Calculated properties

| formula | space group | theory | result |
|---|---|---|---|
| K₂Sn₂S₃ | I2₁3 | r²SCAN+rVV10 | calculated least direct gap 1.27 eV; calculated band gap with spin-orbit coupling 1.05 eV |
| MgSn₃Br₂Cl₆ | C2/m | r²SCAN+rVV10 | calculated least direct gap 2.45 eV; calculated band gap with spin-orbit coupling 2.27 eV |
| BaBi₂Mo₄O₁₆ | C2/c | HSE06 | calculated least direct gap 4.06 eV; calculated band gap with spin-orbit coupling 3.74 eV; calculated least direct gap with spin-orbit coupling 3.74 eV |
| Mg₃SnBr₈ | R-3m | HSE06 | calculated least direct gap 3.90 eV; calculated band gap with spin-orbit coupling 3.46 eV; calculated least direct gap with spin-orbit coupling 3.84 eV |
| AgZrCl₆ | C2/m | HSE06 | calculated least direct gap 1.65 eV |
| Li₂TlAlTe₄ | I-4 | HSE06 | calculated least direct gap 1.97 eV; calculated band gap with spin-orbit coupling 1.42 eV; calculated least direct gap with spin-orbit coupling 1.68 eV |
| Rb₂AuNbS₄ | Fddd | HSE06 | calculated least direct gap 2.57 eV; calculated band gap with spin-orbit coupling 2.34 eV; calculated least direct gap with spin-orbit coupling 2.55 eV |
| HfAsH | P-6m2 | r2SCAN | calculated least direct gap 0.09 eV; calculated band gap with spin-orbit coupling 0.00 eV |